{"formula": "gas-phase oxidative addition Ir(C2H4)(acac) + HCl → IrH(C2H4)(acac)Cl", "case": "acac: acetylacetonate", "xc": "ωB97X-D3(BJ)", "Hirshfeld charge at the Ir center of the product [e]": 0.29}
{"formula": "gas-phase oxidative-addition reaction [Ir(acac)(CO)2] + SiH2Cl2 → [Ir(SiH2Cl)(acac)Cl(CO)2]", "case": "acac: acetylacetonate", "xc": "ωB97X-D3(BJ)", "Hirshfeld charge at the Ir center of the product [e]": 0.20}
{"formula": "Ir(acac)(cod) + H2 → IrH2(acac)(cod) (oxidative addition, gas phase)", "case": "acac: acetylacetonate, cod: 1,5-cyclooctadiene", "xc": "ωB97X-D3(BJ)", "Hirshfeld charge at the Ir center of the product [e]": 0.21}
{"formula": "the gas-phase oxidative addition Ir(MeCp) + CH3CH2I → Ir(C2H5)(MeCp)I", "xc": "ωB97X-D3(BJ)", "Hirshfeld charge at the Ir center of the product [e]": 0.18}
{"formula": "gas-phase oxidative-addition reaction [Ir(acac)(CO)] + NH3 → [IrH(acac)(NH2)(CO)]", "case": "acac: acetylacetonate", "xc": "ωB97X-D3(BJ)", "remark": "a species has a lower, rearranged form", "Hirshfeld charge at the Ir center of the product [e]": 0.25}
{"formula": "the gas-phase oxidative addition Ir(C2H4)Cp + Si2H6 → Ir(C2H4)(SiH3)2Cp", "xc": "ωB97X-D3(BJ)", "Hirshfeld charge at the Ir center of the product [e]": 0.09}
{"formula": "vapor-phase conversion of Ir(acac)(CO) into IrH(SiHCl2)(acac)(CO) by oxidative addition of SiH2Cl2", "case": "acac: acetylacetonate", "xc": "ωB97X-D3(BJ)", "Hirshfeld charge at the Ir center of the product [e]": 0.13}
{"formula": "the gas-phase oxidative addition IrCl(CO)3 + H2 → IrH2Cl(CO)3", "xc": "ωB97X-D3(BJ)", "Hirshfeld charge at the Ir center of the product [e]": 0.06}
{"formula": "gas-phase oxidative addition Ir(C2H4)Cp + H2O → IrH(C2H4)Cp(OH)", "xc": "ωB97X-D3(BJ)", "Hirshfeld charge at the Ir center of the product [e]": 0.23}
{"formula": "the gas-phase oxidative addition Ir(acac) + HI → IrH(acac)I", "case": "acac: acetylacetonate", "xc": "ωB97X-D3(BJ)", "Hirshfeld charge at the Ir center of the product [e]": 0.24}
{"formula": "gas-phase oxidative addition Ir(C2H4)Cp + HI → IrH(C2H4)CpI", "xc": "ωB97X-D3(BJ)", "Hirshfeld charge at the Ir center of the product [e]": 0.16}
{"formula": "the gas-phase oxidative addition Ir(C2H4)(acac) + SiH4 → IrH(C2H4)(SiH3)(acac)", "case": "acac: acetylacetonate", "xc": "ωB97X-D3(BJ)", "Hirshfeld charge at the Ir center of the product [e]": 0.15}
{"formula": "the gas-phase oxidative addition IrCl(CO)2 + SiH4 → IrH(SiH3)Cl(CO)2", "xc": "ωB97X-D3(BJ)", "Hirshfeld charge at the Ir center of the product [e]": 0.04}
{"formula": "the gas-phase oxidative addition Ir(EtCp) + SiH2Cl2 → IrH(SiHCl2)(EtCp)", "xc": "ωB97X-D3(BJ)", "Hirshfeld charge at the Ir center of the product [e]": -0.01}
{"formula": "gas-phase oxidative-addition reaction [Ir(acac)(CO)2] + NH3 → [IrH(acac)(NH2)(CO)2]", "case": "acac: acetylacetonate", "xc": "ωB97X-D3(BJ)", "remark": "the path may end in a higher isomer of the product", "Hirshfeld charge at the Ir center of the product [e]": 0.27}
{"formula": "the gas-phase insertion IrCl(CO)3 + SiH2 → Ir(SiH2Cl)(CO)3", "xc": "ωB97X-D3(BJ)", "Hirshfeld charge at the Ir center of the product [e]": -0.09, "Hirshfeld charge at the Si center of the product [e]": 0.19}